Calculated properties

According to BEEF-vdW on rev-vdW-DF2 geometries, an ordered monolayer of the alkyne C8H6 (R-C≡CH → RCC* + ½ H2, R = phenyl) on bare (111)-oriented rhodium surface (packing density 3.22 molecules/nm², 1 per supercell) (remark: this kind of calculation missed its lab check; such changes were mostly too negative) has a coating-induced work function change of -1.21 eV. At the optB88-vdW on rev-vdW-DF2 geometries level, an ordered monolayer of the thiol C11H24S (R-SH → RS* + H*, R = undecyl, H* on a surface anion) on bare rutile SnO2(110) (2.33 molecules per nm², 1 per cell) (remark: this kind of calculation missed its lab check; sensitive to the slab's thickness; such changes were mostly too negative) shows a change in work function after coating, taken as the vacuum-level step with band bending neglected of -1.15 eV. According to optB88-vdW on rev-vdW-DF2 geometries, an ordered monolayer of the thiol C6HF5S (R-SH → RS* + ½ H2, R = pentafluorophenyl) on bare Ag(111) (3.97 molecules per nm², 2 per cell) (remark: this kind of calculation missed its lab check; without the metal adatoms that real thiolates bind; such changes were mostly too negative; noisy by about 0.05 eV) has a coating-induced work function change of 1.09 eV. At the rev-vdW-DF2 level, an ordered monolayer of the sulfonic acid C4H10O3S (R-SO3H → RSO3* + H*, R = butyl, H* on a surface anion) on clean GaN(10-10) surface (packing density 4.06 molecules/nm², 2 per supercell) (remark: this kind of calculation missed its lab check; such changes were mostly too negative) shows a change in work function after coating, taken as the vacuum-level step with band bending neglected of -0.59 eV. According to rev-vdW-DF2, an ordered monolayer of the carboxylic acid C7H5F9O2 (R-COOH → RCOO* + ½ H2, R = 1H,1H,2H,2H-perfluorohexyl) on bare (0001)-oriented ruthenium surface (packing density 2.27 molecules/nm², 1 per supercell) (remark: this kind of calculation missed its lab check; such changes were mostly too negative) has a coating-induced work function change of -0.74 eV. At the rev-vdW-DF2 level, an ordered monolayer of the carboxylic acid C11H5F17O2 (R-COOH → RCOO* + ½ H2, R = 1H,1H,2H,2H-perfluorodecyl) on bare (0001)-oriented titanium surface (packing density 3.37 molecules/nm², 1 per supercell) (remark: this kind of calculation missed its lab check; r2SCAN+rVV10's magnetism here may be an artefact; such changes were mostly too negative; a carboxylate has bent over, and binds through its carbon too; without spin, though the layer may be magnetic) shows a coating-induced work function change of 0.30 eV. According to r²SCAN+rVV10 on rev-vdW-DF2 geometries, an ordered monolayer of the carboxylic acid C8H8O2 (R-COOH → RCOO* + ½ H2, R = benzyl) on bare (110)-oriented tungsten surface (packing density 3.54 molecules/nm², 1 per supercell) (remark: this kind of calculation missed its lab check; such changes were mostly too negative) has a coating-induced work function change of -1.91 eV. At the r²SCAN+rVV10 on rev-vdW-DF2 geometries level, an ordered monolayer of the thiol C10H5F17S (R-SH → RS* + ½ H2, R = 1H,1H,2H,2H-perfluorodecyl) on bare CoSi2(111), ending in a Si-Co-Si trilayer (2.73 molecules per nm², 1 per cell) (remark: this kind of calculation missed its lab check; such changes were mostly too negative) shows a coating-induced work function change of -0.28 eV. According to BEEF-vdW on rev-vdW-DF2 geometries, an ordered monolayer of the aminosilane C11H19NSi (O-H* + R-SiMe2(NMe2) → O-SiMe2R* + HNMe2, R = benzyl) on 4H-SiC(0001) with one OH on every top-layer Si atom (packing density 2.04 molecules/nm², 1 per supercell) (remark: this kind of calculation missed its lab check; on the hexagonally stacked one of this polytype's two terraces; such changes were mostly too negative; the uncoated slab has two close forms, which differ in work function) has a change in work function after coating, taken as the vacuum-level step with band bending neglected of 0.28 eV. At the optB88-vdW on rev-vdW-DF2 geometries level, an ordered monolayer of the carboxylic acid C12H24O3 (R-COOH → RCOO* + ½ H2, R = 11-hydroxyundecyl) on bare (111)-oriented gold surface (packing density 3.92 molecules/nm², 2 per supercell) (remark: this kind of calculation missed its lab check; such changes were mostly too negative; noisy by about 0.05 eV; without the herringbone reconstruction) shows a coating-induced work function change of -0.29 eV. At the BEEF-vdW on rev-vdW-DF2 geometries level, an ordered monolayer of the alkyne C20H38 (R-C≡CH → RCC* + ½ H2, R = octadecyl) on bare (111)-oriented iridium surface (packing density 3.93 molecules/nm², 1 per supercell) (remark: this kind of calculation missed its lab check; such changes were mostly too negative) shows a coating-induced work function change of -1.74 eV. At the r²SCAN+rVV10 on rev-vdW-DF2 geometries level, an ordered monolayer of the carboxylic acid C12H25NO2 (R-COOH → RCOO* + ½ H2, R = 11-aminoundecyl) on bare RuAl(110) (3.19 molecules per nm², 2 per cell) (remark: this kind of calculation missed its lab check; r2SCAN+rVV10's magnetism here may be an artefact; such changes were mostly too negative) shows a coating-induced work function change of -1.88 eV. At the rev-vdW-DF2 level, an ordered monolayer of the phosphonic acid C6H7O3P (R-PO(OH)2 → RPO3H* + H*, R = phenyl, H* on a surface anion) on bare AlN(10-10) (4.32 molecules per nm², 2 per cell) (remark: this kind of calculation missed its lab check; such changes were mostly too negative; protons moved, so the layer isn't quite the equation's product; the molecules pull a cation off the surface, and may etch it) shows a change in work function after coating, taken as the vacuum-level step with band bending neglected of -0.32 eV. According to r²SCAN+rVV10 on rev-vdW-DF2 geometries, an ordered monolayer of the sulfonic acid C4H10O3S (R-SO3H → RSO3* + ½ H2, R = butyl) on bare (100)-oriented copper surface (packing density 5.26 molecules/nm², 2 per supercell) (remark: this kind of calculation missed its lab check; such changes were mostly too negative) has a coating-induced work function change of -0.59 eV. At the rev-vdW-DF2 level, an ordered monolayer of the amine C6H7N (R-NH2 → RNH2*, R = phenyl) on adsorbate-free rutile-type TiO2(110) (packing density 2.61 molecules/nm², 1 per supercell) (remark: this kind of calculation missed its lab check; sensitive to the slab's thickness; such changes were mostly too negative) shows a change in work function after coating, taken as the vacuum-level step with band bending neglected of -1.44 eV. At the rev-vdW-DF2 level, an ordered monolayer of the thiol C6H6S (R-SH → RS* + ½ H2, R = phenyl) on bare WC(0001), ending in W (packing density 4.55 molecules/nm², 2 per supercell) (remark: this kind of calculation missed its lab check; such changes were mostly too negative) shows a coating-induced work function change of -2.18 eV.